Y,Mo-codoped polar orthorhombic HfO₂ (Pca2₁) with 12.5% Y and 6.25% Mo on the cation sites, cell and ions relaxed to zero stress, single Hf₂₆Y₄Mo₂O₆₄ SQS cell, single-domain state, 1 along the long axis, 3 along P measured from the fluorite phase by r2SCAN+rVV10 (remark: not checked against measurements) => piezoelectric constant e33 -1.67 C/m², piezoelectric constant e31 -2.09 C/m², piezoelectric constant e32 -1.63 C/m², piezoelectric constant e15 -0.31 C/m², piezoelectric constant e24 0.64 C/m²
praseodymium-doped Hf₀.₅Zr₀.₅O₂ in the polar Pca2_1 phase, Pr on 18.8% of cation sites with compensating V_O on 4.69% of O sites, cell and ions relaxed to zero stress, single Hf₁₃Zr₁₃Pr₆O₆₁ SQS cell, single-domain state, 1 along the long axis, 3 along P measured from the fluorite phase by r2SCAN (remark: not checked against measurements; the polar phase is strongly distorted) => piezoelectric constant e33 -0.25 C/m², piezoelectric constant e31 -0.22 C/m², piezoelectric constant e32 -0.64 C/m², piezoelectric constant e15 0.12 C/m², piezoelectric constant e24 0.54 C/m²
wurtzite ZnO doped with 8.33% Cd on the cation sites, (0001) film, -1% epitaxial strain, one Zn₄₄Cd₄O₄₈ SQS supercell, single-domain state by PBEsol (remark: not checked against measurements; the gap is narrow, which makes responses unsure) => piezoelectric constant e33 1.16 C/m², piezoelectric constant e31 -0.73 C/m², piezoelectric constant e15 -0.55 C/m², piezoelectric constant e31,f of a clamped film -1.32 C/m²
(Li, Zr)-codoped w-GaN with Li on 8.33% and Zr on 16.7% of cation sites, zero stress, one Ga₃₆Zr₈Li₄N₄₈ special quasirandom structure (SQS), single-domain by PBEsol (remark: not checked against measurements) => piezoelectric constant e33 1.77 C/m², piezoelectric constant e31 -0.42 C/m², piezoelectric constant e15 -0.30 C/m², piezoelectric constant e31,f of a clamped film -1.18 C/m²
Ga,P-codoped polar orthorhombic Hf₀.₅Zr₀.₅O₂ (Pca2₁) with 3.12% Ga and 3.12% P on the cation sites, cell and ions relaxed to zero stress, single Hf₁₅Zr₁₅GaPO₆₄ SQS cell, single-domain state, 1 along the long axis, 3 along P measured from the fluorite phase by r2SCAN+rVV10 (remark: not checked against measurements) => piezoelectric constant e33 -1.54 C/m², piezoelectric constant e31 -2.08 C/m², piezoelectric constant e32 -1.85 C/m², piezoelectric constant e15 -0.25 C/m², piezoelectric constant e24 0.71 C/m²
Y,Mo-codoped polar orthorhombic Hf₀.₅Zr₀.₅O₂ (Pca2₁) with 12.5% Y and 6.25% Mo on the cation sites, cell and ions relaxed to zero stress, single Hf₁₃Zr₁₃Y₄Mo₂O₆₄ SQS cell, single-domain state, 1 along the long axis, 3 along P measured from the fluorite phase by r2SCAN (remark: not checked against measurements) => piezoelectric constant e33 -1.74 C/m², piezoelectric constant e31 -2.53 C/m², piezoelectric constant e32 -1.80 C/m², piezoelectric constant e15 -0.37 C/m², piezoelectric constant e24 0.61 C/m²
Ga,V-codoped polar orthorhombic HfO₂ (Pca2₁) with 9.38% Ga and 9.38% V on the cation sites, cell and ions relaxed to zero stress, single Hf₂₆Ga₃V₃O₆₄ SQS cell, single-domain state, 1 along the long axis, 3 along P measured from the fluorite phase by r2SCAN+rVV10 (remark: not checked against measurements; functionals disagree widely) => piezoelectric constant e33 -1.51 C/m²
polar orthorhombic (Pca21) HfO2 with Ca on 6.25% of the cation sites and Ta on 12.5% of the cation sites, stress-free, one quasi-random Hf26Ta4Ca2O64 cell, single domain, axis 1 the long one and 3 along the polarization as counted from fluorite by r2SCAN (remark: not checked against measurements; the atoms moved further after the cell was relaxed, which leaves some stress) => piezoelectric constant e33 -1.53 C/m², piezoelectric constant e31 -2.18 C/m², piezoelectric constant e32 -1.55 C/m², piezoelectric constant e15 -0.24 C/m², piezoelectric constant e24 0.77 C/m²
polar orthorhombic (Pca21) Hf0.5Zr0.5O2 with La on 3.12% of the cation sites and P on 3.12% of the cation sites, stress-free, one quasi-random Hf15Zr15LaPO64 cell, single domain, axis 1 the long one and 3 along the polarization as counted from fluorite by r2SCAN+rVV10 (remark: not checked against measurements) => piezoelectric constant e33 -1.35 C/m², piezoelectric constant e31 -1.61 C/m², piezoelectric constant e32 -1.44 C/m², piezoelectric constant e15 -0.15 C/m², piezoelectric constant e24 0.69 C/m²
polar orthorhombic (Pca21) HfO2 with Sc on 6.25% of the cation sites and V on 6.25% of the cation sites, stress-free, one quasi-random Hf28Sc2V2O64 cell, single domain, axis 1 the long one and 3 along the polarization as counted from fluorite by PBEsol (remark: not checked against measurements) => piezoelectric constant e33 -1.65 C/m², piezoelectric constant e31 -2.60 C/m², piezoelectric constant e32 -1.94 C/m², piezoelectric constant e15 0.26 C/m², piezoelectric constant e24 0.56 C/m²
yttrium-doped ZrO₂ in the polar Pca2_1 phase, Y on 12.5% of cation sites with compensating V_O on 3.12% of O sites, ε_biax = -2%, (001) film, one Zr₂₈Y₄O₆₂ SQS, monodomain, axes: 1 long, 3 along P (P = 0 in fluorite) by r2SCAN (remark: not checked against measurements; a more distorted form of the stress-free polar phase is lower; linear only in small strains; functionals disagree widely) => piezoelectric constant e33 0.29 C/m²
polar orthorhombic (Pca21) HfO₂ with La on 12.5% of the cation sites and compensating vacancies on 3.12% of the O sites, with the dopants filling adjacent cation planes in turn, normal to the polar phase's b axis, stress-free Hf₂₈La₄O₆₂ cell, monodomain, 1 = long axis, 3 = polarization direction with fluorite as the nonpolar reference by r2SCAN (remark: not checked against measurements) => piezoelectric constant e33 -1.46 C/m², piezoelectric constant e31 -1.80 C/m², piezoelectric constant e32 -1.59 C/m², piezoelectric constant e15 -0.33 C/m², piezoelectric constant e24 0.39 C/m²
(Mg, Si)-codoped w-GaN with Mg on 8.33% and Si on 8.33% of cation sites, (0001) film, +2% epitaxial strain, one Ga₄₀Mg₄Si₄N₄₈ SQS supercell, single-domain state by LDA (remark: not checked against measurements) => piezoelectric constant e33 1.12 C/m², piezoelectric constant e31 -0.28 C/m², piezoelectric constant e15 -0.22 C/m², piezoelectric constant e31,f of a clamped film -0.59 C/m²
polar orthorhombic (Pca21) HfO2 with Ce on 12.5% of the cation sites, (001) film at -2% biaxial strain, one quasi-random Hf28Ce4O64 cell, single domain, axis 1 the long one and 3 along the polarization as counted from fluorite by r2SCAN+rVV10 (remark: not checked against measurements) => piezoelectric constant e33 -0.93 C/m², piezoelectric constant e31 -0.75 C/m², piezoelectric constant e32 -1.36 C/m², piezoelectric constant e15 0.04 C/m², piezoelectric constant e24 0.77 C/m²
polar orthorhombic (Pca21) HfO2 with Y on 3.12% of the cation sites and P on 3.12% of the cation sites, stress-free, one quasi-random Hf30YPO64 cell, single domain, axis 1 the long one and 3 along the polarization as counted from fluorite by r2SCAN (remark: not checked against measurements) => piezoelectric constant e33 -1.14 C/m², piezoelectric constant e31 -1.97 C/m², piezoelectric constant e32 -1.50 C/m², piezoelectric constant e15 -0.27 C/m², piezoelectric constant e24 0.61 C/m²
polar orthorhombic (Pca21) ZrO2 with La on 12.5% of the cation sites and Mo on 6.25% of the cation sites, stress-free, one quasi-random Zr26La4Mo2O64 cell, single domain, axis 1 the long one and 3 along the polarization as counted from fluorite by r2SCAN (remark: not checked against measurements) => piezoelectric constant e33 -2.29 C/m², piezoelectric constant e31 -3.37 C/m², piezoelectric constant e32 -2.12 C/m², piezoelectric constant e15 -0.32 C/m², piezoelectric constant e24 0.55 C/m²
scandium-doped ZrO₂ in the polar Pca2_1 phase, Sc on 12.5% of cation sites with compensating V_O on 3.12% of O sites, ε_biax = 0%, (111) film, one Zr₂₈Sc₄O₆₂ SQS, monodomain, axes: 1 long, 3 along P (P = 0 in fluorite) by LDA (remark: not checked against measurements; the polar phase is strongly distorted; functionals disagree widely) => piezoelectric constant e33 0.48 C/m²
wurtzite GaN with Mg on 16.7% of the cation sites and Sn on 16.7% of the cation sites, stress-free, one quasi-random Ga32Mg8Sn8N48 cell, single domain by LDA (remark: not checked against measurements) => piezoelectric constant e33 1.13 C/m², piezoelectric constant e31 -0.54 C/m², piezoelectric constant e15 -0.37 C/m², piezoelectric constant e31,f of a clamped film -0.89 C/m²
yttrium-doped HfO₂ in the polar Pca2_1 phase, Y on 12.5% of cation sites with compensating V_O on 3.12% of O sites, ε_biax = -2%, (001) film, one Hf₂₈Y₄O₆₂ SQS, monodomain, axes: 1 long, 3 along P (P = 0 in fluorite) by r2SCAN+rVV10 (remark: not checked against measurements) => piezoelectric constant e33 -0.36 C/m², piezoelectric constant e31 0.20 C/m², piezoelectric constant e32 -1.28 C/m², piezoelectric constant e15 0.37 C/m², piezoelectric constant e24 0.81 C/m²
Ba,Ta-codoped polar orthorhombic ZrO₂ (Pca2₁) with 6.25% Ba and 12.5% Ta on the cation sites, cell and ions relaxed to zero stress, single Zr₂₆Ta₄Ba₂O₆₄ SQS cell, single-domain state, 1 along the long axis, 3 along P measured from the fluorite phase by LDA (remark: not checked against measurements) => piezoelectric constant e33 -1.62 C/m², piezoelectric constant e31 -1.58 C/m², piezoelectric constant e32 -2.07 C/m², piezoelectric constant e15 -0.21 C/m², piezoelectric constant e24 0.66 C/m²
(Li, Ti)-codoped w-GaN with Li on 8.33% and Ti on 16.7% of cation sites, zero stress, one Ga₃₆Ti₈Li₄N₄₈ special quasirandom structure (SQS), single-domain by HSE06 (remark: not checked against measurements) => piezoelectric constant e33 0.98 C/m², piezoelectric constant e31 -0.30 C/m², piezoelectric constant e15 -0.18 C/m², piezoelectric constant e31,f of a clamped film -0.63 C/m²
wurtzite Zn0.67Mg0.33O with Ga on 8.33% of the cation sites and compensating vacancies on 4.17% of the cation sites, stress-free, one quasi-random Zn26Mg16Ga4O48 cell, single domain by HSE06 (remark: not checked against measurements) => piezoelectric constant e33 1.55 C/m², piezoelectric constant e31 -0.54 C/m², piezoelectric constant e15 -0.39 C/m², piezoelectric constant e31,f of a clamped film -1.45 C/m²
polar orthorhombic (Pca21) HfO2 with Ba on 3.12% of the cation sites and Mo on 3.12% of the cation sites, stress-free, one quasi-random Hf30BaMoO64 cell, single domain, axis 1 the long one and 3 along the polarization as counted from fluorite by PBEsol (remark: not checked against measurements; functionals disagree widely) => piezoelectric constant e33 -1.60 C/m²
Pca2_1 Hf₀.₅Zr₀.₅O₂:Ca with 3.12% Ca on the cation sublattice and 1.56% compensating plus 1.56% uncompensated V_O on the O sublattice, cell and ions relaxed to zero stress, single Zr₁₆Hf₁₅CaO₆₂ SQS cell, single-domain state, 1 along the long axis, 3 along P measured from the fluorite phase by PBEsol (remark: not checked against measurements) => piezoelectric constant e33 -1.05 C/m², piezoelectric constant e31 -0.94 C/m², piezoelectric constant e32 -1.19 C/m², piezoelectric constant e15 -0.01 C/m², piezoelectric constant e24 0.84 C/m²